* amorphous InGaZnO4 of low density (4.75 g/cm³), O atom (bonded to 1 In and 2 Ga; 3.19 Å from the defect) at interstitial H (charge -1; as a hydroxyl; nearest metals Zn at 2.5 Å, In at 2.7 Å, In at 2.7 Å, Ga at 2.9 Å and Ga at 3.6 Å): HSE06 on r²SCAN geometries (remark: such values missed their lab check; a learned potential made the glass; it may ionize in a larger cell; metals trap two of the electrons, and in HSE06 such forms are almost never as stable as charge +1) ¹⁷O NMR quadrupolar coupling parameter C_Q 4.42 MHz
* amorphous SiO2 with 4.1 OH per nm², band of the rock of CH3 bonded to Si (mixed with the antisymmetric Si-C stretch of CH3 bonded to Si; motion of the slab's own bonds; the 3rd highest in wavenumber of 3 such; 3 modes per cell) at the reacting site after the step O-H* + SiMe3Cl → O-SiMe3* + HCl, 1.5 nm² cell: rev-vdW-DF2 (remark: not checked against measurements; one small patch, and a learned potential made the glass; the product may have lower forms; less sure, as it couples to atoms that were held) surface-normal component of the infrared intensity per cell 33 km/mol
* CCHCH2CCCH2CH2CO* dissociation to CCHCHCCCH2CH2CO* + H* at the (0001) surface of ruthenium: harmonic transition-state theory on RPBE//rev-vdW-DF2 log10 of the forward rate constant in s⁻¹ at 200 °C 7.6, log10 of the forward rate constant in s⁻¹ at 300 °C 8.6, log10 of the forward rate constant in s⁻¹ at 400 °C 9.3, log10 of the reverse rate constant in s⁻¹ at 300 °C, per site at unit coverages 6.1
* Si(100)-(2×1):H,OH with one of each on every dimer and all OH along the same edge of the row, Hf atom (bonded to 4 Br, and to O of the surface) of intact adsorbed HfBr4, coverage 0.85 × 10¹⁴ cm⁻²: r²SCAN ΔSCF on r²SCAN+rVV10 geometries (remark: not checked against measurements; less sure, as electrons probably drifted into a level that the hole pulls down; less sure for a transition metal in a compound) Hf 4f7/2 BE shift from Hf with 4 bonded Br neighbors in HfBr4 vapor -2.05 eV, final-state contribution to the Hf 4f7/2 core-level shift relative to Hf bonded to 4 Br in gas-phase HfBr4 -1.39 eV
* hydroxylated monoclinic HfO2(-111), with 2.3 terminal OH and 2.3 bridging OH per nm², after adsorbing 0.8 HF per nm², reaction HF(g) → HF(surface, split or whole), 1.31 nm² cell: RPA@PBEsol//r²SCAN+rVV10 (remark: not checked against measurements) mean energy of reaction for building up this coverage from zero -1.85 eV
* the reaction CH3OH* → CH2OH* + H* on Mo(110) precovered with 2.7 CH2CHCH2 per nm², 1.12 nm² cell: rev-vdW-DF2 (remark: this method missed its lab check on clean surfaces' barriers) reaction barrier measured from the adsorbed reactant 0.82 eV, reverse barrier height, Eb,rev, from products at infinite separation on the surface 1.20 eV, ETS(covered) − ETS(clean), both relative to the gas phase 0.32 eV